{"compound": "dissociation of adsorbed SiCl4 into adsorbed SiCl3 and Cl on Si/Ti-terminated C54 TiSi2(131) (a < b < c setting)", "method": "r2SCAN+rVV10//rev-vdW-DF2", "remark": "not checked against measurements", "reaction energy with each species adsorbed separately [eV]": -2.41}
{"compound": "methylated amorphous SiO2 with 2.8 × 10¹⁴ Si-CH3/cm² and 1.4 × 10¹⁴ OH/cm² (SiOCH model)", "system": "reaction FC6H4NH2 → C6H5FN* + H* (by N-H scission, opening one of the surface's Si-O bonds), 1.45 nm² cell", "method": "optB88-vdW//r2SCAN+rVV10", "remark": "not checked against measurements; one patch of a glass that a learned potential made; the slab may have a lower form", "E(adsorbed products) − E(separated reactants) [eV]": -0.54}